When an F atom (in ClF, which has no bond to the surface; bonded to Cl; accepting an H bond from O) of reacted ClF3 (split into ClF (with no bond to the surface) and 2 × F (on Ge)) on OH- and H-passivated Ge(100)-2×1 (one of each per dimer, OH lining one side of the row and H the other) (surface coverage 0.78 nm⁻²) is calculated with r2SCAN ΔSCF on r2SCAN+rVV10 geometries (remark: not checked against measurements; other products may be lower), the ΔE_IS(F 1s) relative to F bonded to Cl in gaseous ClF3, averaged over 3 such F atoms is -0.39 eV.